Simulation summary

r²SCAN predicts that CoAlSi (No. 216) has a density of states within about 0.2 eV of the Fermi level of 0.634 states/eV per atom, a mean Fermi velocity of 5.711 10⁵ m/s, a Drude plasma energy (mean over directions) of 6.803 eV and a resistivity times mean free path, ρλ (mean over directions) of 6.965 10⁻¹⁶ Ω m².
PBEsol predicts that Fe3Co4Ge (P4/mmm) (at 8 GPa) has a density of states within about 0.2 eV of the Fermi level of 0.790 states/eV per atom, a spin polarisation near the Fermi level of -52.83 % and a largest spin moment on one atom of 2.755 μB.